Simulation summary

triclinic Sr4Hf3Si(BO3)8 (space group P-1) / r2SCAN+rVV10, for its lowest face / surface energy 0.91 J/m² / ionisation energy of the face 6.13 eV
tetragonal Pd3Cu21Ag2Au10 (001) surface (space group P4/mmm) / r2SCAN / surface energy 1.00 J/m2
Li6AcSb3 (space group R-3m) / G₀W₀@r2SCAN (with r2SCAN's spin-orbit coupling added) / computed least direct gap by G0W0 with spin-orbit coupling 1.26 eV / computed excess of the least direct gap over the band gap by G0W0 with spin-orbit coupling 0.50 eV
monoclinic Ca3Y2Te6 (space group C2/m) / r2SCAN+rVV10 / volume 33.3 Å³/atom